r²SCAN gives Cu2C5NH4SBr (Pc) (remark: signs depend on the cell's orientation) a piezoelectric strain constant d31 of -3.8 pC/N, a piezoelectric strain constant d32 of 1.6 pC/N, a piezoelectric strain constant d33 of 2.6 pC/N and a piezoelectric strain constant d35 of 1.2 pC/N.
r²SCAN predicts that Sr3Ta6Si4O26 (P-62m) (remark: signs depend on the cell's orientation) has a piezoelectric strain constant d11 of -6.4 pC/N.
r2SCAN+U and HSE06 predicts that KCoPO4·H2O (Pc, monoclinic) (remark: signs depend on the cell's orientation) has a piezoelectric strain constant d31 of 2.6 pC/N, a piezoelectric strain constant d32 of -1.1 pC/N, a piezoelectric strain constant d33 of -1.6 pC/N and a piezoelectric strain constant d35 of 0.7 pC/N.
r2SCAN+U and HSE06 predicts that SrLaFeO4 (I4mm) (remark: signs depend on the cell's orientation) has a piezoelectric strain constant d15 of 7.5 pC/N, a piezoelectric strain constant d31 of 5.7 pC/N and a piezoelectric strain constant d33 of -10.7 pC/N.
r2SCAN+rVV10 and r2SCAN gives defect chalcopyrite HgIn2Te4 (I-4) (remark: signs depend on the cell's orientation) a piezoelectric strain constant d14 of 9.6 pC/N, a piezoelectric strain constant d15 of -0.5 pC/N, a piezoelectric strain constant d31 of 0.6 pC/N and a piezoelectric strain constant d36 of 10.9 pC/N.
r²SCAN gives chalcopyrite As2GeZn (remark: signs depend on the cell's orientation) a piezoelectric strain constant d14 of -1.7 pC/N and a piezoelectric strain constant d36 of -3.1 pC/N.
r2SCAN+rVV10 and r2SCAN predicts that CdMg2Se4Zn (I-42m, tetragonal) (remark: signs depend on the cell's orientation) has a piezoelectric strain constant d14 of -7.2 pC/N and a piezoelectric strain constant d36 of -7.7 pC/N.
r²SCAN predicts that AsCa2O7P (Cm, monoclinic) (remark: signs depend on the cell's orientation) has a piezoelectric strain constant d11 of 5.1 pC/N, a piezoelectric strain constant d12 of 0.7 pC/N, a piezoelectric strain constant d13 of -1.7 pC/N, a piezoelectric strain constant d15 of -3.7 pC/N, a piezoelectric strain constant d24 of 8.5 pC/N and a piezoelectric strain constant d26 of -9.6 pC/N.
r2SCAN+rVV10 and r2SCAN predicts that Cu2MoTe4 (I-42m, tetragonal) (remark: signs depend on the cell's orientation) has a piezoelectric strain constant d14 of -7.0 pC/N and a piezoelectric strain constant d36 of 1.4 pC/N.
r²SCAN gives CdS4Zn3 (P-43m, cubic) (remark: signs depend on the cell's orientation) a piezoelectric strain constant d14 of 4.6 pC/N.
r2SCAN+U and HSE06 gives Fe4MgNiO8 (R3m, rhombohedral) (remark: signs depend on the cell's orientation) a piezoelectric strain constant d15 of -1.0 pC/N, a piezoelectric strain constant d22 of 1.3 pC/N, a piezoelectric strain constant d31 of -0.8 pC/N and a piezoelectric strain constant d33 of 1.9 pC/N.
r2SCAN+U and HSE06 gives AlCrMoO6 (P4_2nm, tetragonal) (remark: signs depend on the cell's orientation) a piezoelectric strain constant d15 of -4.7 pC/N, a piezoelectric strain constant d31 of -0.6 pC/N and a piezoelectric strain constant d33 of 0.0 pC/N.
r2SCAN+U and HSE06 gives Ca2Mo3O8 (P6_3mc, hexagonal) (remark: signs depend on the cell's orientation) a piezoelectric strain constant d15 of 7.8 pC/N, a piezoelectric strain constant d31 of 1.8 pC/N and a piezoelectric strain constant d33 of -5.3 pC/N.
r²SCAN predicts that MgO4Zn3 (Cm, monoclinic) (remark: signs depend on the cell's orientation) has a piezoelectric strain constant d11 of -5.6 pC/N, a piezoelectric strain constant d12 of 5.7 pC/N, a piezoelectric strain constant d13 of -0.7 pC/N, a piezoelectric strain constant d15 of -17.5 pC/N, a piezoelectric strain constant d24 of 5.2 pC/N and a piezoelectric strain constant d26 of 10.3 pC/N.
r2SCAN+rVV10 and r2SCAN gives Cd2Hg2Te5Zn (I-4m2, tetragonal) (remark: signs depend on the cell's orientation) a piezoelectric strain constant d15 of -3.2 pC/N and a piezoelectric strain constant d31 of -1.6 pC/N.
r²SCAN predicts that BaMgO7Si2Sr (P2_1, monoclinic) (remark: signs depend on the cell's orientation) has a piezoelectric strain constant d34 of -0.4 pC/N and a piezoelectric strain constant d36 of 1.7 pC/N.